First-principles data

DFT (PBEsol) run on rutile-type ZrO2 finished: lattice constant a = 4.852 Å, lattice constant c = 3.240 Å, density = 5.364 g/cm³, mean distance to the nearest neighbour = 2.098 Å, shortest distance between two atoms = 2.098 Å [measured: ZrO2 (phase not stated): density = 5.76 g/cm³]
DFT (r2SCAN) run on PdSi [P2_13], (001)-oriented surface, 7.3 Å film (remark: doubtful: it includes the strain energy of another functional's geometry) finished: surface energy = 0.6 J/m2